Calculated properties

CaCu<sub>2</sub>S<sub>2</sub> (calcium copper sulfide) (P-3m1); r²SCAN+rVV10; lowest optical vibration 76 cm⁻¹; highest vibration at Γ, with the longitudinal shift 334 cm⁻¹; frequency of Cu in step with its own copies 107 cm⁻¹
Ga<sub>2</sub>S<sub>3</sub> (digallium trisulfide) (C2); r²SCAN+rVV10; lowest optical vibration 83 cm⁻¹; highest vibration at Γ, with the longitudinal shift 442 cm⁻¹; total width of the hyperbolic ranges 166 cm⁻¹
Li<sub>2</sub>TeCl<sub>6</sub> (P-31m); r²SCAN+rVV10; lowest optical vibration 85 cm⁻¹; lowest polar vibration 109 cm⁻¹; width of negative permittivity between 30 and 330 cm⁻¹ 152 cm⁻¹
BiSeI (bismuth selenide iodide) (Pnma); r²SCAN+rVV10; lowest optical vibration 23 cm⁻¹; highest vibration at Γ, with the longitudinal shift 194 cm⁻¹
KNbSe2 (P-6m2); r²SCAN+rVV10; lowest optical vibration 113 cm⁻¹; highest vibration at Γ, with the longitudinal shift 309 cm⁻¹; frequency of K in step with its own copies 130 cm⁻¹
CaPbS<sub>2</sub> (calcium lead sulfide) (R-3m); r²SCAN; lowest optical vibration 67 cm⁻¹; lowest polar vibration 67 cm⁻¹; width of negative permittivity between 30 and 330 cm⁻¹ 83 cm⁻¹
K<sub>2</sub>Ta<sub>2</sub>NiAs<sub>4</sub> (potassium tantalum nickel arsenide) (C222); r²SCAN+rVV10; lowest optical vibration 60 cm⁻¹; highest vibration at Γ, with the longitudinal shift 277 cm⁻¹
BaSrBr4 (Pmc21); r²SCAN+rVV10; lowest optical vibration 37 cm⁻¹; top vibration frequency 182 cm⁻¹
BaI2 (P-62m); r²SCAN+rVV10; lowest optical vibration 37 cm⁻¹; top vibration frequency 130 cm⁻¹
NaBaOI (P4/nmm); r²SCAN+rVV10; lowest optical vibration 27 cm⁻¹; highest vibration at Γ, with the longitudinal shift 356 cm⁻¹; frequency of Na in step with its own copies 172 cm⁻¹
RbCu<sub>4</sub>Se<sub>3</sub> (rubidium copper selenide) (P4/mmm); r²SCAN+rVV10; lowest optical vibration 38 cm⁻¹; highest vibration at Γ, without the longitudinal shift 200 cm⁻¹; frequency of Rb in step with its own copies 76 cm⁻¹
montroydite (mercury monoxide); r²SCAN+D4; lowest optical vibration 36 cm⁻¹; highest vibration at Γ, with the longitudinal shift 670 cm⁻¹; total width of the hyperbolic ranges 262 cm⁻¹; lowest polar vibration 62 cm⁻¹
NbICl<sub>4</sub> (C2/c); r²SCAN+rVV10; lowest optical vibration -96 cm⁻¹; highest vibration at Γ, with the longitudinal shift 416 cm⁻¹
KF<sub>5</sub> (potassium fluoride) (Imm2); r²SCAN+rVV10; lowest optical vibration 30 cm⁻¹; highest vibration at Γ, with the longitudinal shift 799 cm⁻¹; total width of the hyperbolic ranges 413 cm⁻¹
Be(N<sub>3</sub>)Cl (Pnna); r²SCAN+rVV10; lowest optical vibration 17 cm⁻¹; highest vibration at Γ, with the longitudinal shift 2382 cm⁻¹; total width of the hyperbolic ranges 430 cm⁻¹; lowest polar vibration 362 cm⁻¹
TaOCl<sub>2</sub> (tantalum oxydichloride) (C2/m); r²SCAN+rVV10; lowest optical vibration 65 cm⁻¹; highest vibration at Γ, with the longitudinal shift 871 cm⁻¹
NaBBr4 (I41/a); r²SCAN+rVV10; lowest optical vibration 27 cm⁻¹; highest vibration at Γ, with the longitudinal shift 608 cm⁻¹; frequency of Na in step with its own copies 129 cm⁻¹
BiTeCl (bismuth tellurium chloride) (P6<sub>3</sub>mc); r²SCAN+D4; lowest optical vibration 18 cm⁻¹; highest vibration at Γ, with the longitudinal shift 194 cm⁻¹; total width of the hyperbolic ranges 92 cm⁻¹; lowest polar vibration 89 cm⁻¹
HgVO<sub>3</sub> (mercury vanadium oxide) (P-1); r²SCAN+rVV10; lowest optical vibration 46 cm⁻¹; highest vibration at Γ, with the longitudinal shift 1019 cm⁻¹
Pb<sub>3</sub>GeS<sub>4</sub> (P2<sub>1</sub>3); r²SCAN+rVV10; lowest optical vibration 25 cm⁻¹; highest vibration at Γ, with the longitudinal shift 312 cm⁻¹
Zr2Br3Cl3 (P-62m); r²SCAN+rVV10; lowest optical vibration 58 cm⁻¹; highest vibration at Γ, with the longitudinal shift 331 cm⁻¹
V-Au-Be compound VAuBe<sub>4</sub> (P-3m1); r²SCAN; lowest optical vibration 116 cm⁻¹; highest vibration at Γ, without the longitudinal shift 736 cm⁻¹; root-mean-square frequency of the vibrations 419 cm⁻¹
TlOCN (Ima2); r²SCAN+rVV10; lowest optical vibration -37 cm⁻¹; highest vibration at Γ, with the longitudinal shift 2220 cm⁻¹
AlVO<sub>2</sub>F<sub>4</sub> (Pc); r²SCAN+rVV10; lowest optical vibration 104 cm⁻¹; highest vibration at Γ, with the longitudinal shift 1046 cm⁻¹